## CuGa₅O₈ (space group No. 216), Clᵢ defect
r2SCAN results
change of the cell's net moment with one Cl atom added: 1.2 μB